First-principles data

Q: What does PBE give for a cadmium substitutional on indium in In₂GaAlO₆ (P6̄m2) (substituted fraction x = 1/6)?
A: The total magnetization of the cell is 0.997 μ_B and the maximum spin magnetic moment on a single atom is 0.104 μ_B.

Q: What does PBE+D3(BJ) give for a phosphorus substitutional on selenium (site 3 of 4) in InGaSe₂ (P3m1) (doped with 25% phosphorus) (remark: doubtful)?
A: The total magnetization of the cell is 0.245 μ_B and the maximum spin magnetic moment on a single atom is 0.064 μ_B.

Task: estimate the PBEsol result for a palladium substitutional on cobalt in dicobalt boride (Co₂B) (I4/mcm) (doped with 6.25% palladium) (remark: doubtful).
Answer: total magnetization of the cell 14.8 μ_B

Q: What does r2SCAN+rVV10 give for Bi substituting for Mn in MnAl2O4 spinel (Fd-3m) (1 in 8)?
A: The total magnetization of the cell is 4 μ_B and the maximum spin magnetic moment on a single atom is 3.921 μ_B.